Calculated properties

Calculations on TiMoRu2 (space group P4/mmm) with r²SCAN yield a cell parameter a of 2.982 Å, a unit-cell edge length c of 6.548 Å, a ρ of 9.869 g/cm3, a mean nearest-neighbour distance of 2.636 Å, a d_min(Ti–first shell) of 2.602 Å and a maximum first-shell bond length around titanium of 2.602 Å.
With r²SCAN, we obtain for tetragonal K₂TeO₄ (space group I4/mmm) a directional harmonic mean hole mass ⟨1/m_h*⟩⁻¹ of 2.209 m₀, a G_Hill of 43.61 GPa, a Young's modulus (Voigt–Reuss–Hill average) of 110.3 GPa, a C11 of 222.1 GPa and a C12 of 26.62 GPa.
Calculations on hexagonal CoHf₆Te₂ (space group P6̄2m) with PET-OMat-S (machine-learned potential) yield a lowest optical-branch frequency at the BZ center (negative for an imaginary mode) of 46.46 1/cm.
With GGA-PBEsol, we obtain for a 2D form of Ge₂S₃Te (-0.8% in-plane biaxial strain) a DOS within ~0.2 eV of E_F of 0.271 states/eV per atom and an average in-plane stress σ_2D (+ tensile, − compressive) of -0.883 N/m.
Calculations on orthorhombic AlIn₇N₈ (space group Amm2) with PET-MAD-S 1.6 (machine-learned potential) (remark: without LO-TO splitting) yield a highest-frequency Γ mode without LO–TO splitting of 631 1/cm.
Calculations on TaCoNi2 (space group P4/mmm) with HSE yield an atomic volume of 11.8 Å3/atom.
With r²SCAN, we obtain for tetragonal VLaS₄ (space group I4₁/a) a C33 of 85.27 GPa, a C44 of 19.04 GPa, a ν (Hill average) of 0.379, a polycrystalline longitudinal elastic wave velocity v_l of 4.860 km/s, a polycrystalline shear wave velocity of 2.145 km/s and an elastic-constant Debye temperature T_D of 250.7 K.
With Stillinger-Weber (force field), we obtain for rhombohedral CdHgSTe (space group R3m) an atomic volume of 29.1 Å3/atom.